zinc-blende CdS [#216], substitutional K impurity at the Cd site (K$_\text{Cd}$)
functional: r²SCAN
distance from the K atom to its nearest neighbour, S (charge +1): 2.86 Å
displacement of the K atom from the lattice site (charge +1): 1.57 Å
distance from the K atom to its nearest neighbour, S (charge 0): 2.87 Å
displacement of the K atom from the lattice site (charge 0): 1.00 Å